We ran DFT (PBEsol) on a neutral native O interstitial in MgO3Zn2 (space group P3m1) (36-atom supercell) and found that its greatest distance moved by any host atom is 0.757 angstrom.